Simulation summary

* Pt4S2Se3Te3 (Pm), I substituting for Te (site 2 of 3), 8.33% I: rVV10 density of states within about 0.4 eV of the Fermi level 0.349 states/eV per atom
* barium magnesium ruthenium oxide (Ba2MgRuO6) (Fm-3m, cubic), Mo atom occupying a Ru lattice site (MoRu), on 1 of 4 sublattice sites: DFT-r2SCAN (remark: not the ground state) density of states within about 0.4 eV of the Fermi level 0.265 states/eV per atom, spin polarisation near the Fermi level 96.16 %, net spin moment of the cell 6 μB, largest spin moment on one atom 1.187 μB
* zirconium tantalum aluminum carbide (Zr3Ta2AlC2) (P3m1, trigonal), neutral Ta vacancy (VTa) (site 1 of 2), 32 atoms/cell: DFT-HSE06 density of states within about 0.4 eV of the Fermi level 0.429 states/eV per atom
* Ir2Si (Pnma): DFT-PBEsol density of states within about 0.4 eV of the Fermi level 0.476 states/eV per atom
* Ti4AlCN2 (P63/mmc), Pb substituting for Al, 25% Pb: r²SCAN+SOC density of states within about 0.4 eV of the Fermi level 0.395 states/eV per atom
* Mg-Pd-Au-Zn compound Mg3Pd2Au4Zn3 (Imm2, orthorhombic): OFR2 density of states within about 0.4 eV of the Fermi level 0.291 states/eV per atom
* Y-Au-Al compound YAu8Al2 (C2/m, monoclinic), La atom occupying an Y lattice site (LaY), on 1 of 4 sublattice sites: r²SCAN+SOC density of states within about 0.4 eV of the Fermi level 0.286 states/eV per atom
* V-Al compound V5Al3 (C2/m, monoclinic), Nb atom occupying a vanadium lattice site (Nb_V) (next to 4 Al and 8 V), on 1 of 20 sublattice sites: DFT-r2SCAN density of states within about 0.4 eV of the Fermi level 0.795 states/eV per atom
* La3NPBi (P2_1/m, monoclinic): r²SCAN+D3(BJ)-ATM+SOC density of states within about 0.4 eV of the Fermi level 0.137 states/eV per atom
* Fe2AlGe (Pm-3m): DFT-PBEsol density of states within about 0.4 eV of the Fermi level 0.915 states/eV per atom
* calcium nickel aluminum silicide (Ca2Ni3AlSi4) (P-4m2, tetragonal), neutral Ni vacancy (VNi) (5-fold site), 30 atoms/cell: DFT-PBEsol density of states within about 0.4 eV of the Fermi level 0.409 states/eV per atom
* Mg-Sc-Al compound Mg5Sc6Al (Cmmm, orthorhombic), neutral Sc vacancy (VSc) (next to 2 Al, 6 Mg and 6 Sc), 36 atoms/cell: r²SCAN+rVV10 density of states within about 0.4 eV of the Fermi level 0.915 states/eV per atom
* Ti-Sn compound Ti5Sn3 (P6_3/mcm, hexagonal): optB88-vdW density of states within about 0.4 eV of the Fermi level 0.983 states/eV per atom
* Pt-Cu compound Pt7Cu (Fm-3m, cubic), Rh atom occupying a Cu lattice site (RhCu), on 1 of 4 sublattice sites: r²SCAN+SOC (remark: doubtful) density of states within about 0.4 eV of the Fermi level 1.207 states/eV per atom
* rock-salt ScSe (Fm-3m): optB88-vdW density of states within about 0.4 eV of the Fermi level 0.679 states/eV per atom
* Nb5Si3 (P63/mcm), Bi substituting for Si, 8.33% Bi: DFT-HSE06 (remark: doubtful: the average over energy may be far from the value at the Fermi level itself, and can even change the other way) density of states within about 0.4 eV of the Fermi level 0.416 states/eV per atom
* hafnium zirconium nitride (Hf6ZrN7) (C2/m, monoclinic), S atom occupying a N lattice site (SN) (site 3 of 4), on 1 of 21 sublattice sites: DFT-HSE06 density of states within about 0.4 eV of the Fermi level 0.269 states/eV per atom
* V6MoAl (Pm-3): optB86b-vdW density of states within about 0.4 eV of the Fermi level 1.089 states/eV per atom
* Ti4CoZn3 (P4/mmm), neutral Ti vacancy (next to 4 Co, 6 Ti and 4 Zn), 32-atom cell: r²SCAN+rVV10 (remark: doubtful: a missing or small moment may come from starting with too little spin, or none) density of states within about 0.4 eV of the Fermi level 0.856 states/eV per atom
* Ag-Sn compound Ag8Sn3 (C2/m, monoclinic): HISS density of states within about 0.4 eV of the Fermi level 0.252 states/eV per atom
* A15 V3Pd, In atom occupying a vanadium lattice site (In_V), on 1 of 24 sublattice sites: DFT-PBEsol density of states within about 0.4 eV of the Fermi level 1.224 states/eV per atom
* Hf-Pd-Al compound Hf2PdAl3 (P6_3/mmc, hexagonal): rMS-RPBEl density of states within about 0.4 eV of the Fermi level 0.782 states/eV per atom
* tantalum molybdenum vanadium sulfide (Ta2MoVS8) (Pmm2, orthorhombic): r²SCAN+D3(BJ) density of states within about 0.4 eV of the Fermi level 0.316 states/eV per atom, spin polarisation near the Fermi level -11.02 %, largest spin moment on one atom 1.304 μB
* Zr-Zn-Pd-Ag compound Zr2ZnPd8Ag (I4mm, tetragonal), well-separated dopants: DFT-r2SCAN density of states within about 0.4 eV of the Fermi level 0.198 states/eV per atom
* Nb-Rh compound Nb15Rh (Pm-3m, cubic), Ta atom occupying a Nb lattice site (TaNb) (site 4 of 4), on 1 of 30 sublattice sites: BEEF-vdW density of states within about 0.4 eV of the Fermi level 1.176 states/eV per atom
* palladium silver selenide (Pd2AgSe4) (I4_1/amd, tetragonal), In atom occupying an Ag lattice site (InAg), on 1 of 4 sublattice sites: HISS density of states within about 0.4 eV of the Fermi level 0.440 states/eV per atom
* Pt-Cu-Al compound Pt2Cu3Al4 (P2/m, monoclinic), neutral Pt vacancy (VPt) (site 2 of 2), 36 atoms/cell: SG4 density of states within about 0.4 eV of the Fermi level 0.365 states/eV per atom
* ordered PtS0.5Se1.5 (P3m1, trigonal), Fe atom occupying a Pt lattice site (FePt) (next to 3 S and 3 Se), on 1 of 8 sublattice sites: rev-vdW-DF2 density of states within about 0.4 eV of the Fermi level 0.298 states/eV per atom, spin polarisation near the Fermi level -25.60 %, net spin moment of the cell 1.023 μB, largest spin moment on one atom 0.988 μB
* Ru-Pt compound Ru2Pt3 (R-3m, rhombohedral): DFT-HSE06 density of states within about 0.4 eV of the Fermi level 0.817 states/eV per atom
* L12 TiPd3, Nb atom occupying a Ti lattice site (NbTi), on 1 of 8 sublattice sites: rev-vdW-DF2 (remark: doubtful) density of states within about 0.4 eV of the Fermi level 1.083 states/eV per atom
* magnetite (Fe3O4) (Fd-3m), Si substituting for O, 6.25% Si: HSEsol density of states within about 0.4 eV of the Fermi level 0.037 states/eV per atom, spin polarisation near the Fermi level -98.95 %, net spin moment of the cell 46 μB, largest spin moment on one atom 4.091 μB
* Mg-Zr-Pt-Ag compound MgZrPtAg (F-43m, cubic), Hf atom occupying a Zr lattice site (HfZr), on 1 of 8 sublattice sites: DFT-r2SCAN density of states within about 0.4 eV of the Fermi level 0.592 states/eV per atom